Simulation summary

When InAlGa2O6 (space group Cm) (+3.6% uniaxial strain along [100]) is calculated with r²SCAN, the strain-induced change in total energy is 4.499 meV/atom and the stress along the uniaxial loading direction (positive for tension) is 1.458 GPa.
When In$_6$As$_3$SbP$_2$ (space group P31m) (uniaxial [0001] strain of -2%) is calculated with GFN1-xTB (tight binding), the strain-induced change in total energy is 2.639 meV/atom and the stress along the uniaxial loading direction (positive for tension) is -1.451 GPa.
When ZrWMo (space group Imma) (ε$_{biax}$ = +0.5% in the (001) plane) is calculated with MACE-MPA-0 (machine-learned potential), the strain-induced change in total energy is 0.742 meV/atom and the mean in-plane stress σ$_∥$ (positive = tensile) is 1.282 GPa.
We ran GGA-PBEsol on In7AlAs8 (space group Pmm2) (+4.5% biaxial strain in the (001) plane, other dimensions held) and found that its strain-induced change in total energy is 39.08 meV/atom and its mean in-plane stress σ$_∥$ (positive = tensile) is 4.607 GPa.
When Bi$_2$Te (space group P$\bar{3}$m1) (ε$_{biax}$ = +1.5% in the (0001) plane) is calculated with GGA-PBE, the strain-induced change in total energy is 1.934 meV/atom and the mean in-plane stress σ$_∥$ (positive = tensile) is 0.518 GPa.
We ran PET-OMat-S (machine-learned potential) on 2H-SiC (space group P63mc) (+1.5% biaxial strain in the (0001) plane) and found that its strain-induced change in total energy is 8.310 meV/atom and its mean in-plane stress σ$_∥$ (positive = tensile) is 8.198 GPa.
We ran GGA-PBEsol on A7 Sb (ε$_{biax}$ = +2% in the (0001) plane) and found that its strain-induced change in total energy is 7.316 meV/atom and its mean in-plane stress σ$_∥$ (positive = tensile) is 1.920 GPa.
When Ta$_2$WMo$_2$ (space group Fmmm) (uniaxial [001] strain of -0.8%) is calculated with EAM (force field), the strain-induced change in total energy is 0.917 meV/atom and the stress along the uniaxial loading direction (positive for tension) is -2.222 GPa.